- KBaTiNbO6 (F-43m): HSE calculated band gap 2.93 eV
- BiAsSe2Te, two-dimensional crystal, -2% biaxial strain in its plane: GGA-PBE mean distance to the nearest neighbour 2.801 Å, height between the outermost atoms 7.197 Å, shortest distance from Te to its first shell of neighbours 2.971 Å, longest distance from Te to its first shell of neighbours 3.253 Å
- Mg2ZnO3 (P-3m1), +1.6% uniaxial strain along [1-100], other dimensions held: r²SCAN calculated smallest direct gap 3.839 eV
- HfWO5 (C2), +1.2% biaxial strain in the (100) plane: MACE-MPA-0 (machine-learned potential) energy relative to the unstrained cell 2.689 meV/atom, mean in-plane stress, positive in tension 2.772 GPa